{"formula": "cesium rubidium gold phosphide (Cs3RbAu2P2)", "sg": "#6", "xc": "HSE06 hybrid DFT", "volume [Å³/atom]": 34.9}
{"formula": "ZnAg2SiS2Se2", "sg": "#5", "xc": "HSE06 hybrid DFT", "theoretical band gap [eV]": 1.84}
{"formula": "In2Al5As5Bi2", "sg": "#160", "xc": "HISS+SOC", "remark": "doubtful: the gap is so narrow that the bands may be crossed or inverted", "theoretical smallest direct gap [eV]": 0.118}
{"formula": "Ti2WC2Si", "sg": "#194", "xc": "PET-OMat-S (machine-learned potential)", "shear modulus (Hill average) [GPa]": 121.0, "Young's modulus (Hill average) [GPa]": 303.7, "elastic constant C11 [GPa]": 350.7, "elastic constant C12 [GPa]": 127.1, "elastic constant C13 [GPa]": 139.3, "elastic constant C33 [GPa]": 346.9}